Calculated properties

COTe in R3m, +2% uniaxial strain along [11-20], other dimensions held by optB88-vdW => total energy per atom referenced to zero strain 0.065 meV/atom, axial stress under uniaxial loading (tensile positive) 0.207 GPa
La3 Lu2 O9 Y1 in P3m1, no. 156, -3% biaxial strain in the (10-10) plane, other dimensions held by PBEsol => total energy per atom referenced to zero strain 25.81 meV/atom, mean in-plane stress σ_∥ (positive = tensile) -9.906 GPa
Co3 Ni1 Si8 in Cmmm, no. 65, -1.6% biaxial strain in the (001) plane by PET-OMAD-S (machine-learned potential) => total energy per atom referenced to zero strain 6.622 meV/atom, mean in-plane stress σ_∥ (positive = tensile) -5.480 GPa
Bi4 Ge1 Sn1 Te8 in Cm, no. 8, +3% uniaxial strain along [010] by rev-vdW-DF2 => total energy per atom referenced to zero strain 4.015 meV/atom, axial stress under uniaxial loading (tensile positive) 1.294 GPa
Li14 N6 O3 P2 in P-3, no. 147, +2.4% biaxial strain in the (0001) plane by r2SCAN => total energy per atom referenced to zero strain 5.316 meV/atom, mean in-plane stress σ_∥ (positive = tensile) 4.659 GPa
C6H9N3S2 in P2_1, no. 4, +2.4% biaxial strain in the (001) plane, other dimensions held by r2SCAN+D3(BJ) => total energy per atom referenced to zero strain 0.574 meV/atom, mean in-plane stress σ_∥ (positive = tensile) 0.338 GPa
hexagonal-diamond Ge in P63/mmc, +4.5% biaxial strain in the (11-20) plane by PBEsol => total energy per atom referenced to zero strain 41.40 meV/atom, mean in-plane stress σ_∥ (positive = tensile) 6.025 GPa
O4 V2 Zn1 in I4_1/amd, no. 141, +1% biaxial strain in the (100) plane by MACE-MPA-0 (machine-learned potential) => total energy per atom referenced to zero strain 1.636 meV/atom, mean in-plane stress σ_∥ (positive = tensile) 2.315 GPa
Al3 Cu1 Ni1 Pd1 Zr3 in P-6, no. 174, -0.75% biaxial strain in the (11-20) plane by MACE-MPA-0 (machine-learned potential) => total energy per atom referenced to zero strain 0.998 meV/atom, mean in-plane stress σ_∥ (positive = tensile) -1.278 GPa
Ca1 Cu1 O2 in Cmmm, no. 65, +3% biaxial strain in the (010) plane, other dimensions held by HSE06 => total energy per atom referenced to zero strain 18.80 meV/atom, mean in-plane stress σ_∥ (positive = tensile) 8.008 GPa
Cd3 Hg1 Se2 Te2 in R3m, no. 160, -3% biaxial strain in the (10-10) plane by r2SCAN => total energy per atom referenced to zero strain 12.33 meV/atom, mean in-plane stress σ_∥ (positive = tensile) -1.955 GPa
Mg1 Te2 Zn1 in Pmn2_1, no. 31, +3% uniaxial strain along [100] by PET-MAD-S 1.6+D3(BJ) (machine-learned potential) => total energy per atom referenced to zero strain 3.856 meV/atom, axial stress under uniaxial loading (tensile positive) 1.352 GPa
TiAgGa in P63/mmc, +1.5% biaxial strain in the (0001) plane, other dimensions held by r2SCAN (remark: doubtful) => total energy per atom referenced to zero strain 6.843 meV/atom
Cu2 In1 Y2 in P4/mbm, no. 127, +0.8% uniaxial strain along [110] by PET-MAD-S 1.6 (machine-learned potential) => total energy per atom referenced to zero strain 0.285 meV/atom, axial stress under uniaxial loading (tensile positive) 0.556 GPa
pyrite-type lead(IV) oxide, +4.5% uniaxial strain along [001] by LDA => total energy per atom referenced to zero strain 10.62 meV/atom, axial stress under uniaxial loading (tensile positive) 5.821 GPa
GaBP2 in P3m1, -0.8% biaxial strain in the (11-20) plane by PBEsol => total energy per atom referenced to zero strain 1.458 meV/atom, mean in-plane stress σ_∥ (positive = tensile) -1.991 GPa
Al3 As5 B1 In1 in R3m, no. 160, +2.25% shear strain between [11-20] and [1-100] by PBEsol (remark: doubtful: the k-mesh, or the interpolation on it, may be too coarse) => total energy per atom referenced to zero strain 0.979 meV/atom, stress in shear 0.733 GPa
La4 N2 O3 in C2/m, no. 12, +1.6% biaxial strain in the (001) plane by PBEsol => total energy per atom referenced to zero strain 4.009 meV/atom, mean in-plane stress σ_∥ (positive = tensile) 2.186 GPa
wolframite-type scandium tantalate, +2.4% uniaxial strain along [010], other dimensions held by r2SCAN => total energy per atom referenced to zero strain 4.894 meV/atom, axial stress under uniaxial loading (tensile positive) 6.022 GPa
Al2 Co4 Mo1 Ta1 in P4/mmm, no. 123, -1.5% biaxial strain in the (001) plane by EAM (force field) => total energy per atom referenced to zero strain 0.048 meV/atom, mean in-plane stress σ_∥ (positive = tensile) 0.146 GPa
N1 Y5 in R-3m, no. 166, -1.5% uniaxial strain along [1-100] by PET-OMAD-S (machine-learned potential) => total energy per atom referenced to zero strain 1.671 meV/atom, axial stress under uniaxial loading (tensile positive) -1.404 GPa
Co1 In8 in P-62m, no. 189, -0.75% biaxial strain in the (0001) plane by r2SCAN (remark: doubtful) => total energy per atom referenced to zero strain 0.754 meV/atom
delafossite PtCoO2, -1% uniaxial strain along [1-100] by MACE-MPA-0 (machine-learned potential) => total energy per atom referenced to zero strain 0.481 meV/atom, axial stress under uniaxial loading (tensile positive) -1.411 GPa
Ag1 Cu1 Hg1 Sn1 Te4 in I-4, no. 82, +0.75% biaxial strain in the (001) plane by BEEF-vdW => total energy per atom referenced to zero strain 0.651 meV/atom, mean in-plane stress σ_∥ (positive = tensile) 0.429 GPa